Relaxed structures from a DFT study of the reaction SiH2Cl2(g) + NH2* → NH(SiH2Cl)* + HCl(g) (exchange with a surface group; the molecule's Si atom gives one of its own H atoms to the leaving group, and takes the surface's) at a surface Ga atom on otherwise H-covered GaN(0001)

They can include metastable forms and reference structures, such as a clean host or a free molecule. Learned potentials proposed many of the starting structures, and made any amorphous part.

A slab (B3Cl2F9Ga48H21N49Si), relaxed in r2SCAN+rVV10 with the first 45 atoms held:
133
Lattice="11.0051 0 0 -5.5026 9.5307 0 0 0 27.5" pbc="T T F"
F 3.091 1.156 6
F 8.459 2.099 6
F -0.544 3.099 6
F -2.412 4.332 6
F 2.956 5.276 6
F 4.958 6.276 6
F 3.091 7.509 6
F -2.546 8.453 6
F -0.544 9.453 6
B 3.668 0 6.457
B -1.834 3.177 6.457
B 3.668 6.354 6.457
H 9.171 0 6.987
H 0.917 1.588 6.987
H 6.42 1.588 6.987
H 3.668 3.177 6.987
H 0.917 4.765 6.987
H 6.42 4.765 6.987
H -1.834 6.354 6.987
H -4.585 7.942 6.987
H 0.917 7.942 6.987
N 3.668 0 7.997
N 9.171 0 7.997
N 0.917 1.588 7.997
N 6.42 1.588 7.997
N -1.834 3.177 7.997
N 3.668 3.177 7.997
N 0.917 4.765 7.997
N 6.42 4.765 7.997
N -1.834 6.354 7.997
N 3.668 6.354 7.997
N -4.585 7.942 7.997
N 0.917 7.942 7.997
Ga 1.834 0 8.635
Ga 7.337 0 8.635
Ga -0.917 1.588 8.635
Ga 4.586 1.588 8.635
Ga 1.834 3.177 8.635
Ga 7.337 3.177 8.635
Ga -0.917 4.765 8.635
Ga 4.585 4.765 8.635
Ga -3.668 6.354 8.635
Ga 1.834 6.354 8.635
Ga -0.917 7.942 8.635
Ga 4.585 7.942 8.635
N 7.335 -0.001 10.567
N -0.914 1.583 10.581
N 4.587 1.59 10.578
N 1.835 3.174 10.568
N 7.332 3.175 10.581
N -0.917 4.771 10.58
N 4.588 4.76 10.581
N -3.667 6.357 10.566
N 1.828 6.357 10.579
N -0.915 7.939 10.576
N 4.59 7.948 10.579
N -3.672 9.529 10.576
Ga 0.92 1.581 11.228
Ga 6.417 1.584 11.229
Ga -1.833 3.176 11.22
Ga 3.67 3.171 11.227
Ga 0.918 4.765 11.218
Ga 6.424 4.77 11.219
Ga -1.833 6.361 11.231
Ga 3.668 6.357 11.214
Ga -4.583 7.946 11.234
Ga 0.911 7.946 11.234
Ga -1.835 9.528 11.227
Ga 3.664 9.529 11.226
N 0.924 1.581 13.165
N 6.417 1.579 13.166
N -1.832 3.176 13.186
N 3.667 3.167 13.169
N 0.92 4.761 13.154
N 6.427 4.776 13.157
N -1.837 6.365 13.167
N 3.668 6.359 13.174
N -4.579 7.944 13.17
N 0.911 7.952 13.169
N -1.836 9.526 13.177
N 3.657 9.528 13.164
Ga 4.59 1.574 13.825
Ga 10.104 1.558 13.796
Ga 1.824 3.172 13.818
Ga 7.308 3.175 13.787
Ga -0.905 4.797 13.791
Ga 4.598 4.754 13.769
Ga 1.809 6.36 13.793
Ga 4.601 7.964 13.806
Ga -3.663 6.363 13.85
Ga -0.916 7.942 13.854
Ga -3.667 9.526 13.85
Ga 1.83 9.528 13.859
N 1.83 3.173 15.746
N 7.32 3.184 15.747
N 4.6 4.759 15.738
N 1.812 6.35 15.744
N 7.329 0.004 15.777
N 4.595 1.593 15.774
N 10.097 1.563 15.758
N -0.898 4.783 15.752
N -3.664 6.359 15.766
N -0.911 7.933 15.785
N 4.588 7.961 15.762
N -3.682 9.528 15.784
Ga -1.827 3.177 16.022
Ga 3.658 6.364 16.086
Ga 3.659 3.176 16.3
Ga -1.84 9.518 16.395
Ga 0.923 1.584 16.497
Ga 6.432 1.578 16.507
Ga 0.925 4.756 16.474
Ga 6.447 4.792 16.469
Ga -1.845 6.364 16.523
Ga -4.577 7.932 16.524
Ga 0.914 7.955 16.525
Ga 3.638 9.528 16.519
H 0.984 4.74 18.028
H 6.327 4.72 18.021
H 9.19 0.011 18.068
H 0.903 1.7 18.052
H 6.437 1.704 18.058
H -1.835 6.253 18.067
H 1.011 7.868 18.068
H 6.338 7.881 18.07
H 3.636 5.924 18.255
N 3.597 3.272 18.375
Cl 3.684 0.07 18.602
H 2.686 2.847 18.585
H 4.278 2.568 18.68
Si 3.781 4.813 19.256
H 5.079 4.854 19.931
Cl 2.301 4.991 20.627

A slab (B3Cl2F9Ga48H21N49Si), relaxed in r2SCAN+rVV10 with the first 45 atoms held:
133
Lattice="11.0051 0 0 -5.5026 9.5307 0 0 0 27.5" pbc="T T F"
F 3.091 1.156 6
F 8.459 2.099 6
F -0.544 3.099 6
F -2.412 4.332 6
F 2.956 5.276 6
F 4.958 6.276 6
F 3.091 7.509 6
F -2.546 8.453 6
F -0.544 9.453 6
B 3.668 0 6.457
B -1.834 3.177 6.457
B 3.668 6.354 6.457
H 9.171 0 6.987
H 0.917 1.588 6.987
H 6.42 1.588 6.987
H 3.668 3.177 6.987
H 0.917 4.765 6.987
H 6.42 4.765 6.987
H -1.834 6.354 6.987
H -4.585 7.942 6.987
H 0.917 7.942 6.987
N 3.668 0 7.997
N 9.171 0 7.997
N 0.917 1.588 7.997
N 6.42 1.588 7.997
N -1.834 3.177 7.997
N 3.668 3.177 7.997
N 0.917 4.765 7.997
N 6.42 4.765 7.997
N -1.834 6.354 7.997
N 3.668 6.354 7.997
N -4.585 7.942 7.997
N 0.917 7.942 7.997
Ga 1.834 0 8.635
Ga 7.337 0 8.635
Ga -0.917 1.588 8.635
Ga 4.586 1.588 8.635
Ga 1.834 3.177 8.635
Ga 7.337 3.177 8.635
Ga -0.917 4.765 8.635
Ga 4.585 4.765 8.635
Ga -3.668 6.354 8.635
Ga 1.834 6.354 8.635
Ga -0.917 7.942 8.635
Ga 4.585 7.942 8.635
N -0.915 1.585 10.579
N 4.588 1.592 10.577
N 1.834 3.176 10.566
N 7.333 3.179 10.58
N -0.916 4.773 10.582
N 4.588 4.763 10.581
N -3.666 6.354 10.568
N 1.829 6.356 10.583
N -0.915 7.937 10.576
N 4.589 7.944 10.58
N -3.674 9.529 10.576
N 1.833 9.527 10.565
Ga 0.919 1.585 11.225
Ga 6.421 1.586 11.221
Ga -1.833 3.179 11.221
Ga 3.668 3.176 11.224
Ga 0.917 4.765 11.223
Ga 6.42 4.769 11.226
Ga -1.834 6.36 11.237
Ga 3.668 6.354 11.225
Ga -4.582 7.942 11.23
Ga 0.91 7.943 11.233
Ga -1.835 9.527 11.218
Ga 3.666 9.529 11.222
N 0.923 1.587 13.16
N 6.428 1.581 13.154
N -1.832 3.181 13.185
N 3.663 3.173 13.163
N 0.921 4.759 13.161
N 6.42 4.774 13.167
N -1.838 6.365 13.176
N 3.667 6.354 13.195
N -4.577 7.938 13.165
N 0.905 7.949 13.171
N -1.835 9.526 13.167
N 3.662 9.527 13.156
Ga 4.596 1.585 13.79
Ga 10.101 1.562 13.793
Ga 1.829 3.172 13.836
Ga 7.31 3.176 13.793
Ga 4.596 4.74 13.801
Ga -0.903 4.796 13.803
Ga 1.8 6.358 13.802
Ga 4.606 7.969 13.803
Ga -3.672 9.528 13.822
Ga 1.835 9.526 13.846
Ga -3.667 6.357 13.861
Ga -0.92 7.944 13.853
N 4.616 1.599 15.719
N 10.091 1.566 15.749
N 1.833 3.167 15.758
N 7.32 3.185 15.753
N 4.587 4.74 15.788
N -0.894 4.788 15.765
N 1.803 6.355 15.762
N 7.335 6.35 15.775
N -0.924 7.95 15.807
N 4.598 7.962 15.762
N -3.687 9.529 15.755
N 1.838 9.524 15.755
Ga -1.827 3.181 16.032
Ga 3.66 6.364 16.035
Ga 3.657 0.03 16.281
Ga 3.655 3.13 16.391
Ga 0.914 1.583 16.492
Ga 6.44 1.567 16.474
Ga 0.932 4.746 16.506
Ga 6.443 4.786 16.514
Ga -1.854 6.361 16.539
Ga -4.569 7.932 16.523
Ga 0.918 7.968 16.531
Ga 3.641 9.529 16.517
H 3.535 0.541 17.954
H 0.898 1.596 18.038
H 6.406 1.611 18.023
H 9.181 0.012 18.063
H 0.979 4.739 18.061
H 6.376 4.711 18.067
H -1.834 6.275 18.08
H 0.957 7.938 18.077
H 6.41 7.952 18.069
N 3.647 2.945 18.357
H 2.814 3.425 18.698
H 4.437 3.477 18.724
Si 3.725 1.225 19.405
H 5.072 1.571 19.872
Cl -1.779 8.733 20.078
Cl 2.175 1.889 20.607

A slab (B3ClF9Ga48H20N49Si), relaxed in r2SCAN+rVV10 with the first 45 atoms held:
131
Lattice="11.0051 0 0 -5.5026 9.5307 0 0 0 27.5" pbc="T T F"
F 3.091 1.156 6
F 8.459 2.099 6
F -0.544 3.099 6
F -2.412 4.332 6
F 2.956 5.276 6
F 4.958 6.276 6
F 3.091 7.509 6
F -2.546 8.453 6
F -0.544 9.453 6
B 3.668 0 6.457
B -1.834 3.177 6.457
B 3.668 6.354 6.457
H 9.171 0 6.987
H 0.917 1.588 6.987
H 6.42 1.588 6.987
H 3.668 3.177 6.987
H 0.917 4.765 6.987
H 6.42 4.765 6.987
H -1.834 6.354 6.987
H -4.585 7.942 6.987
H 0.917 7.942 6.987
N 3.668 0 7.997
N 9.171 0 7.997
N 0.917 1.588 7.997
N 6.42 1.588 7.997
N -1.834 3.177 7.997
N 3.668 3.177 7.997
N 0.917 4.765 7.997
N 6.42 4.765 7.997
N -1.834 6.354 7.997
N 3.668 6.354 7.997
N -4.585 7.942 7.997
N 0.917 7.942 7.997
Ga 1.834 0 8.635
Ga 7.337 0 8.635
Ga -0.917 1.588 8.635
Ga 4.586 1.588 8.635
Ga 1.834 3.177 8.635
Ga 7.337 3.177 8.635
Ga -0.917 4.765 8.635
Ga 4.585 4.765 8.635
Ga -3.668 6.354 8.635
Ga 1.834 6.354 8.635
Ga -0.917 7.942 8.635
Ga 4.585 7.942 8.635
N 4.591 1.594 10.573
N 10.088 1.586 10.581
N 1.835 3.177 10.567
N 7.333 3.178 10.581
N -0.918 4.772 10.583
N 4.588 4.763 10.581
N -3.665 6.351 10.566
N 1.829 6.357 10.583
N -0.913 7.935 10.572
N 4.585 7.945 10.58
N -3.675 9.529 10.574
N 1.833 9.527 10.567
Ga 9.167 -0.001 11.225
Ga 0.917 1.587 11.221
Ga 6.421 1.586 11.226
Ga -1.835 3.18 11.226
Ga 3.672 3.175 11.225
Ga 0.916 4.767 11.222
Ga 6.421 4.767 11.228
Ga -1.832 6.362 11.239
Ga 3.666 6.353 11.228
Ga 0.909 7.944 11.239
Ga 6.42 7.937 11.221
Ga -1.829 9.527 11.209
N -1.827 9.527 13.144
N 9.166 0 13.165
N 0.921 1.589 13.159
N 6.427 1.578 13.156
N -1.834 3.181 13.198
N 3.668 3.171 13.162
N 0.918 4.764 13.16
N 6.421 4.769 13.168
N -1.836 6.371 13.179
N 3.665 6.353 13.199
N 6.424 7.927 13.151
N 0.903 7.951 13.178
Ga -0.905 1.566 13.791
Ga 4.594 1.574 13.811
Ga 1.836 3.181 13.816
Ga 7.302 3.17 13.806
Ga 4.598 4.738 13.804
Ga -0.905 4.802 13.807
Ga 1.796 6.361 13.808
Ga 4.607 7.967 13.801
Ga -3.655 9.513 13.781
Ga -3.666 6.353 13.856
Ga -0.927 7.96 13.871
Ga 1.831 9.527 13.855
N 4.615 1.591 15.719
N 1.837 3.176 15.744
N -3.68 9.502 15.688
N -0.907 1.575 15.79
N 7.315 3.18 15.767
N -0.9 4.795 15.77
N 4.593 4.752 15.791
N 1.798 6.349 15.772
N 7.336 6.35 15.77
N -0.933 7.968 15.815
N 4.595 7.962 15.763
N 1.844 9.523 15.765
Ga -1.839 3.196 16.043
Ga 3.655 6.364 16.038
Ga 0.955 1.56 16.31
Ga 3.644 0.032 16.444
Ga 3.688 3.149 16.414
Ga 6.42 1.561 16.505
Ga 0.927 4.742 16.513
Ga 6.445 4.79 16.532
Ga -1.853 6.38 16.531
Ga -4.563 7.935 16.487
Ga 0.905 7.972 16.529
Ga 3.633 9.516 16.53
H 1.327 1.37 17.986
H -4.558 8.019 18.039
H 9.213 0.003 18.077
H 6.459 1.562 18.052
H 0.937 4.702 18.067
H 6.409 4.756 18.081
H -1.842 6.321 18.08
H 0.95 7.931 18.078
N 3.595 2.757 18.274
Si 2.99 1.206 18.483
H 3.439 3.482 18.962
Cl 2.656 0.672 20.422
H 5.52 3.541 21.064
H 5.129 2.916 21.15
